Computed values

Crystal; Space group; System; Functional; Remark; Result
intermetallic BaGa2Sn3; P6/mmm; -; GGA-PBEsol; without LO-TO splitting; highest phonon wavenumber at q = 0 (without LO–TO splitting) 151 cm-1
AsBa3H3Mg3N2; R3; -; MACE-MPA-0 (machine-learned potential); -; bulk modulus 43 GPa
intermetallic ScNiAl2; P4/mmm; -; DFT-LDA; -; DOS within ~0.4 eV of EF 0.668 states/eV per atom
ordered Hf0.5Zr0.5O2; I-4m2; -; GGA-PBEsol; -; atomic volume 14 Å³ per atom
SbSeSn; Pmn2_1; -; GGA-PBEsol; -; bulk modulus 44 GPa
barium aluminum gallium oxide (Ba2Al3GaO8); P1; -; MACE-MPA-0 (machine-learned potential); -; "Voigt–Reuss–Hill shear modulus 39.70 GPa; modulus of elasticity (Hill average) 102.2 GPa; highest zone-center phonon frequency of the computed cell 886.3 cm-1; mixing energy relative to BaAl2O4 and BaGa2O4 in the Ama2 structure 1.761 meV atom⁻¹; ν (Hill average) 0.286; speed of sound (longitudinal, polycrystalline) 5.641 km s⁻¹"
lanthanum lutetium oxide (LaLu3O6); Pmn2_1; -; GGA-PBEsol; -; static k value 26
Ti2CuZn; I4/mmm; -; PET-OMat-S (machine-learned potential); -; enthalpy of formation -0.1 eV/atom
intermetallic AuAg3; I4/mmm; (001)-plane biaxial strain: -2%; MACE-MPA-0 (machine-learned potential); -; "energy difference ΔE with respect to the unstrained lattice 3.745 meV atom⁻¹; mean in-plane normal stress in the tension-positive convention -1.789 GPa"
Ti7In; Fm-3m; -; PET-MAD-S 1.6 (machine-learned potential); -; bulk modulus 101 GPa
BaAg2Si2; I4/mmm; -; WC; -; DOS within ~0.2 eV of EF 0.370 states/eV per atom
silver rubidium bismuth sulfide (AgRbBi2S4); C2; -; GGA-PBEsol; doubtful; hole effective mass (harmonic mean over directions) 0.714 mₑ